Task: estimate the r²SCAN result for Au5Ag6Sb in C2/m, monoclinic.
Answer: calculated band gap with SOC 0.00 eV

Task: estimate the r²SCAN+rVV10 result for Cs2PdI2Br4 in I4/mmm.
Answer: principal component of the electric field gradient at the cesium site 3.41 ×10²¹ V/m², ηQ(Cs) 0.00, absolute value of the nuclear quadrupole coupling constant of cesium 0.283 MHz, highest-frequency Cs NQR line 0.061 MHz, principal component of the electric field gradient at the iodine site 120 ×10²¹ V/m² and ηQ(I) 0.00

Task: estimate the r²SCAN shifted to the HSE06 gap result for CaCO3 in P321.
Answer: refractive index for 589 nm light polarised normal to the c axis 1.68 and c-axis refractive index at 589 nm 1.51
Experiment gives CaCO3 (calcite) a refractive index of 1.4864 (at 589.3 nm, along c, 298 K, relative to air). Experiment gives CaCO3 (calcite, R-3c) a refractive index of 1.658 (at 589 nm, in the basal plane, 293 K).

Task: estimate the r²SCAN result for WNbTa3 in C2/m, monoclinic.
Answer: unscreened Drude plasma frequency ħω_p 6.49 eV, smallest principal Drude plasma energy ħω_p 6.36 eV, lowest plasmon energy 23.19 eV, localised surface plasmon Q factor (−ε1/ε2) for 633 nm light 0.01, percentage of solar radiation absorbed by an opaque slab 33 % and T_vis of a 10 nm film 27 %

Q: What does r²SCAN give for In3Au2PtScY2 in Amm2, orthorhombic?
A: The bulk modulus B0 is 102 GPa.

Q: What does r²SCAN give for Al3CoTa2 in P6_3/mmc, hexagonal?
A: The total DOS at the Fermi energy calculated with SOC is 0.45 per eV per atom and the cohesive energy with SOC is 5.51 eV per atom.

Task: estimate the r²SCAN result for IrLa2LiO6 in P2_1/c, monoclinic.
Answer: electron effective mass for density of states calculations 4.6 mₑ, effective DOS Nc (T = 300 K) 2.5e+20 cm⁻³, energy separation to the next conduction band of the same spin 0.00 eV, mh 27 mₑ, hole density-of-states effective mass 19 mₑ and valence band effective density of states Nv at 300 K 2e+21 cm⁻³

Q: What does r²SCAN give for Pt3As2 in C2/c, monoclinic?
A: The real permittivity ε′ at 633 nm is -4.5 and the ε″(633 nm) is 22.

Q: What does r²SCAN give for K3CaIr2O9 in P63/mmc?
A: The electron occupation of the 3p subshell per potassium atom is 6.0, the occupied K 3p band center relative to the Fermi level is -12.51 eV, the electron occupation of the 5d subshell per iridium atom is 5.9, the occupied Ir 5d band center relative to the Fermi level is -5.58 eV, the electron occupation of the 2p subshell per oxygen atom is 4.9 and the occupied O 2p band center relative to the Fermi level is -3.14 eV.

Task: estimate the r²SCAN+rVV10 result for RhLaBa in R-3m, rhombohedral.
Answer: interband imaginary permittivity ε″ at 3 eV 12 and interband imaginary permittivity ε″ at 5 eV 3.5

Q: What does r²SCAN give for PtLi2P2 in P4/mbm, tetragonal?
A: The DOS at EF is 0.25 per eV per atom.

Q: What does r²SCAN give for LaCsTe3O8 in P-1, triclinic?
A: The electron occupation of the 5p subshell per cesium atom is 6.0, the mean energy of the filled cesium 5p states measured from the valence band edge is -6.37 eV, the electron occupation of the 5d subshell per lanthanum atom is 1.1, the mean energy of the filled lanthanum 5d states measured from the valence band edge is -2.93 eV, the electron occupation of the 4f subshell per lanthanum atom is 0.2 and the mean energy of the filled lanthanum 4f states measured from the valence band edge is -1.82 eV.